Crystal & Space group & System & Method & Remark & Result \\
\hline
Si$_{3}$N$_{4}$(0001) (β phase, NH$_{2}$: 6.0 nm⁻², NH: 6.0 nm⁻²) & - & O atom (in C6H14O3V; bonded to V) of the adsorbed product of the step N-H* + VO(OiPr)3 → N-VO(OiPr)2* + iPrOH, coverage 0.67 per nm² & r2SCAN ΔSCF on r2SCAN+rVV10 geometries & not checked against measurements; the product may have lower forms & initial-state part of the O 1s shift (relative to O bonded to V in gaseous VO(OiPr)3) -0.54 eV \\
non-crystalline In-Zn oxide of metal composition In:Zn = 1:3 & - & Zn atom (bonded to 4 O; 3.86 Å from the defect) at interstitial H (charge +1; as a hydroxyl; nearest metals Zn at 2.3 Å, Zn at 2.5 Å, In at 2.8 Å, In at 2.8 Å and In at 3.0 Å) & r²SCAN & such values missed their lab check; a learned potential made the glass; includes a lasting rearrangement of the glass & quadrupole coupling C_Q of ⁶⁷Zn 40.3 MHz; field-gradient asymmetry η 0.38 \\
bare Pt(111) & - & ordered monolayer of the phosphonic acid C18H39O3P (R-PO(OH)2 → RPO3H* + ½ H2, R = octadecyl), 4.28 molecules per nm², 2 per cell & BEEF-vdW on rev-vdW-DF2 geometries & this kind of calculation missed its lab check; such changes were mostly too negative & change in work function on coating -1.71 eV \\
ferroelectric orthorhombic HfO$_{2}$ & - & $\mathrm{H_{i}}$–$\mathrm{C_{O}}$ center, charge 0, spin 1/2, on the O site with 3 Hf at a mean 2.10 Å, about C1 symmetry & r2SCAN on HSE06 geometries & this charge is never the stable one; the electron may be partly the host's own & net spin on all the C atoms 0.65 electrons; net spin on all the H atoms 0.06 electrons; net spin on all the Hf atoms 0.11 electrons; net spin on all the O atoms 0.19 electrons \\
gaseous NbH3F2 & - & - & ωB97X-D3(BJ) & - & dipole moment 0.91 D \\
BAs & F$\bar{4}$3m, No. 216 & under a constant hydrostatic pressure of 8 GPa, in shear on (111) along [11-2], other stresses relaxed, stress and strain counted from the hydrostatic state & RPBE & - & true shear stress (at 42% shear strain) 18.5 GPa; true shear stress (at 45.5% shear strain) 18.5 GPa; true shear stress (at 49% shear strain) 18.5 GPa; true shear stress (at 52.5% shear strain) 18.3 GPa; true shear stress (at 56% shear strain) 17.9 GPa \\
amorphous 1:3:2 indium-gallium-zinc oxide & - & O atom (bonded to 2 Ga and 1 Zn; 3.31 Å from the defect) at an O vacancy with one H 2.1 Å away (charge -1; as H on metal; the missing O was bonded to 1 In, 1 Ga and 1 Zn; the metals nearest to the vacant site are Zn at 1.5 Å, Ga at 1.6 Å, In at 2.4 Å, Ga at 3.1 Å and Zn at 3.3 Å) & LAK on r2SCAN geometries & such values missed their lab check; a learned potential made the glass; the structure isn't a minimum in HSE06; metals trap two of the electrons, and in HSE06 such forms are almost never as stable as charge +1 & quadrupole coupling C_Q of ¹⁷O 4.88 MHz \\
AlAs & F$\bar{4}$3m, No. 216 & knocked-on aluminum atom, bonded to 4 As, 144-atom cell at 0 K, kicked about 3° off [110], 38° from pointing at a bonded neighbour, on a line that passes 0.2 Å from the Al atom 4.0 Å ahead, one trajectory after a recoil of 11.9 eV & r2SCAN molecular dynamics & - & kinetic energy of the struck atom (at 37.33 fs) 4.48 eV; kinetic energy of the struck atom (at 53.33 fs) 2.00 eV; kinetic energy of the struck atom (at 82.07 fs) 0.78 eV; kinetic energy of the struck atom (at 120.8 fs) 0.83 eV; kinetic energy of the struck atom (at 183.79 fs) 0.28 eV; kinetic energy of the struck atom (at 271.44 fs) 0.02 eV \\
V at the Σ3 (111)[1-10] symmetric tilt grain boundary in fcc Cu & - & one solute atom per 0.66 nm² & PBEsol & the same calculation in r2SCAN missed its lab check & segregation energy from a substitutional site in bulk Cu (negative if bound) (most stable site) 0.01 eV \\
Si(100)-(2×1), with one H on each dimer atom & - & reaction Si-H* + Al(OMe)3 → Si-Al(OMe)2* + MeOH (ligand exchange on a hydrogen-ended surface), 1.18 nm² cell & HSE06-D3(BJ)//r2SCAN+rVV10 with a CCSD(T) cluster correction & not checked against measurements & adsorption energy before reaction (negative if bound) -0.62 eV; reaction energy (from the separated reactants to the separated products) 0.59 eV; reaction energy (from the separated reactants to the adsorbed products, before desorption) -0.60 eV; desorption energy of the gaseous product 1.19 eV \\
the aqueous equilibrium [Bi(C2H6O7P2)(H2O)6]⁺ ⇌ [Bi(C2H5O7P2)(H2O)4] + 2 H2O + H⁺ & - & ligand, in any protonation state: 1-hydroxyethane-1,1-diphosphonate & PBE0-D3(BJ)/SMD//B3LYP-D4 with 12 explicit outer waters & the same calculation in ωB97M-V/SMD missed its lab check; the method's mean absolute error on like measurements is 2.2 log units & pKa at 25 °C -1.8 \\
reaction Ni(iPr-dad)2* → Ni(CH3CH(CH3)NCHCHNC(CH3)CH3)(iPr-dad)* + H* on Ni/Si-terminated NiSi(111) precovered with 3.9 I per nm² & - & 1.54 nm² cell, iPr-dad: 1,4-diisopropyl-1,4-diazabutadiene & rev-vdW-DF2 & - & C-H distance in the transition state (breaking bond) 1.72 Å; magnitude of the transition state's imaginary frequency (rigid slab) 542 cm-1; net Bader charge on the adsorbate in the transition state -0.88 e; zero-point correction to the forward barrier -0.16 eV \\
wurtzite AlN & P6$_{3}$mc, No. 186 & vanadium incorporated on the aluminum sublattice, net spin 0 μB at charge +2 and 1 μB at charge +1 & r²SCAN & - & mass-weighted displacement ΔQ between the charge states (+2/+1) 0.83 amu^½ Å; largest displacement of an atom between the charge states (+2/+1) 0.07 Å \\
Ge(111), with one H on each top Ge atom & - & etch step (*Ge)Ge(OH)3 + HCl(g) → *GeH + GeCl(OH)3(g) (HCl breaking the last Ge-Ge back bond), 1.25 nm² cell & HSE06-D3(BJ)//r2SCAN+rVV10 & r2SCAN+rVV10 missed its lab check on barriers & activation barrier (from the adsorbed state) 1.64 eV; transition-state energy (relative to the separated reactants) 1.20 eV; reverse barrier (from the adsorbed products) 1.39 eV \\
ZB InP & - & $\mathrm{V_{P}}$–$\mathrm{Si_{In}}$ center, in its lowest form at each charge & HSE06 & - & lowest principal value of the elastic dipole (positive if it expands the crystal) (charge 0) -20.0 eV; middle principal value of the elastic dipole (positive if it expands the crystal) (charge 0) -12.4 eV; highest principal value of the elastic dipole (positive if it expands the crystal) (charge 0) -1.5 eV \\
an extra Ni atom in fluorosilicate glass (SiOF) with 7% F & - & charge +2, Fermi level at mid-gap, mean over cells' lowest sites & PBEsol on r2SCAN geometries & not checked against measurements; the glass is a bond-switching model & solution energy (against bulk Ni) 5.37 eV; solution energy (against a free Ni atom) -0.09 eV \\
CuAu-I ordered InGaAs2 & P-4m2 & interstitial Pt, an ordered alloy, in the lowest form on its migration path & PBEsol & a rival form or path lies close; not checked against measurements & lowest principal value of the elastic dipole (positive if it expands the crystal) (charge 0) 5.8 eV; middle principal value of the elastic dipole (positive if it expands the crystal) (charge 0) 6.7 eV; highest principal value of the elastic dipole (positive if it expands the crystal) (charge 0) 8.6 eV \\
monoclinic P21/c Hf$_{0.5}$Zr$_{0.5}$O$_{2}$ (001) film sandwiched between short-circuited Rh(110) electrodes & - & 8 cation planes thick, ordered alloy, clamped to the polar phase's lattice, twofold axis a along the polar phase's long axis, fcc Rh strained to fit the film, abrupt single-domain model & PBEsol with a finer k-mesh on r2SCAN+rVV10 geometries & not checked against measurements & energy relative to the same capacitor with a polar film -49 meV per formula unit \\
gas-phase reaction WCl5 + Si(CH3)(OSiH3)3 → W(CH3)Cl4 + SiCl(OSiH3)3 & - & second reactant: a molecular model of a methyl; surface modeled: a low-k organosilicate & ωB97M-V//ωB97X-D3(BJ) & not checked against measurements; strong spin-orbit coupling is left out & Gibbs energy of reaction at 100 °C and 1 bar -10.6 kJ/mol; Gibbs energy of reaction at 200 °C and 1 bar -12.5 kJ/mol; Gibbs energy of reaction at 300 °C and 1 bar -14.2 kJ/mol; Gibbs energy of reaction at 400 °C and 1 bar -16.0 kJ/mol \\
interstitial C atom close to the interface between SiO$_{2}$ and 4H-SiC(11$\bar{2}$0) & - & 0.7 Å into the amorphous SiO2 from interface 2, bonded to 1 C + 1 O at charge +2, bonded to 1 C + 1 O + 1 Si at charge -2 & HISS & one site in one model; a metastable level in HSE06; the same calculation in HSE06 missed its lab check & transition level above valence band of 4H-SiC (+2/+1) 2.03 eV; transition level above valence band of 4H-SiC (+1/0) 0.52 eV \\
corundum (Al$_{2}$O$_{3}$) & - & point defect $\mathrm{Cu_{Al}}$, net spin 1 μB at charge +1 and 2 μB at charge 0 & HSE06 & from an extrapolated curve; such values missed their lab check & relaxation energy (charge +1, from the geometry of charge 0) 0.81 eV; Huang Rhys factor (charge +1, from the geometry of charge 0) 11 \\
amorphous 3:2:1 indium-gallium-zinc oxide & - & In atom (bonded to 6 O; 3.54 Å from the defect) at an O vacancy (charge +2; the missing O was bonded to 2 In and 1 Ga; nearest metals Ga at 2.1 Å, In at 2.4 Å, In at 2.4 Å, In at 3.5 Å and Ga at 3.7 Å) & r²SCAN & not checked against measurements; a learned potential made the glass; without the cell's charged background, about 0.2 eV higher per unit of positive charge; with the core hole its sign may differ & initial-state In 1s binding-energy shift (relative to its element's mean in the defect-free film) 0.19 eV; initial-state In 1s binding-energy shift (relative to the same atom without the defect) 0.28 eV \\
Ni-for-Al substitution at the NiAl(110)‖w-AlN(000$\bar{1}$) (N-terminated) coincidence interface & - & substituting for Al 0.9 Å from the interface plane, one antisite atom per 0.93 nm², matched at 8:11 surface cells, rotated by 12.4°, AlN strained by 3.7% and -2.7% & r²SCAN & not checked against measurements; an idealized interface, with no sites tried inside the AlN & segregation energy from a substitutional site in bulk NiAl (negative if bound) -0.15 eV \\
the gas-phase protolysis SiH2F2 + H2 → SiH3F + HF & - & - & ωB97X-D3(BJ) & - & Si-H distance (new bond in the first product) 1.48 Å; Si-H Mayer bond order (new bond in the first product) 0.95; Hirshfeld charge on the Si in the first product 0.43 e; H-F distance (new bond in the second product) 0.93 Å; H-F Mayer bond order (new bond in the second product) 0.97 \\
SiCN etching in water (cluster Si(CH$_{3}$)(OH)$_{2}$-NHSiH$_{3}$, Si-N bond broken by 2 HF) & - & 3 further explicit waters, etchant at 1 mol/L, its parts already together, associative path & B3LYP-D4/C-PCM & this method missed its lab check; ωB97M-V's Si-N barriers are far below those from measured etch rates & Gibbs energy rise at 25 °C (between the two points that set ωB97M-V's barrier) 39.6 kJ/mol \\
bare TiO$_{2}$ anatase (101) surface & - & F atom (bonded to C, and to Ti of the surface; one of 2 alike) of intact adsorbed hexafluorobutadiene, coverage 0.86 per nm² & PBEsol ΔSCF on r2SCAN+rVV10 geometries & its lab check passed, but had no case like this; at best metastable, as a reacted form is lower & core-level F 1s binding energy (from the vacuum level of the adsorbate-free surface, calibrated to one measured line) 693.19 eV \\
a free-standing (111) film of 6 cation layers cut from polar orthorhombic (Pca21) ZrO2 & - & polar axis c, with 1 × (OH⁻ added on the positive face and H⁺ added on the negative face), doped with 1 Si for Zr per 46 Å² cell, dopants in the outermost cation layer at the polarization's negative face & PBEsol on r2SCAN+rVV10 geometries & not checked against measurements; includes a lasting rearrangement of the host & solution energy (taking up α-cristobalite and giving off monoclinic ZrO2) 0.574 eV per Si \\
wurtzite GaN & P63mc & Fe on Ga's site next to Ge on Ga's site, net spin 5 μB at charge +1 and 4 μB at charge 0 & r²SCAN & such energies were too low in their lab check & vertical photoionization energy (electron release from charge 0) 0.86 eV; vertical emission energy if radiative (hole capture at charge 0) 1.50 eV \\
Pt atom occupying an Ti site in amorphous Ru$_{50}$Ti$_{50}$ & - & mean over sites & r²SCAN & this method missed its lab check; a learned potential made the glass; only 1 site gave a value; sites were chosen for an easy hop of the host's atom & activation energy of the vacancy hop relative to Ti's own (barrier difference less binding) 0.02 eV \\
gaseous TeCl(OtBu) & - & name: (tert-butoxo)chlorotellurium & ωB97M-V//ωB97X-D3(BJ) & - & Te 5p share of the extra electron's orbital in the relaxed anion 84 %; Cl 3p share of the extra electron's orbital in the relaxed anion 9 %; root-mean-square radius of the extra electron's orbital in the relaxed anion 1.8 Å \\
hydroxylated α-cristobalite SiO$_{2}$(101) (single silanols, 4.9 OH/nm²) & - & band of the antisymmetric C-H stretch of CH3 bonded to N (the lower in wavenumber of 2 such; 6 modes per cell) at the reacting site after the step O-H* + HfCp(NMe2)3 → O-Hf(NMe2)3* + CpH, 1.6 nm² cell & PBEsol & not checked against measurements; the product may have lower forms; rough, from few k-points & infrared intensity (per cell, summed over both in-plane directions) 130 km/mol \\
InGaZnO$_{4}$ (amorphous, quench rate = 3 K/ps) & - & O atom (of a hydroxyl; neighbours Ga at 1.95 Å (which has 5 O), In at 2.12 Å (6 O); H at 0.982 Å; 0.98 Å from the defect) at interstitial H (charge +1; as a hydroxyl; nearest metals Ga at 2.3 Å, Ga at 2.6 Å, In at 2.8 Å, Zn at 2.9 Å and In at 3.0 Å) & LAK ΔSCF on r2SCAN geometries & a learned potential made the glass; includes a lasting rearrangement of the glass; without the cell's charged background, about 0.2 eV higher per unit of positive charge & core-level O 1s binding-energy shift (relative to its element's mean in the defect-free film) 0.91 eV \\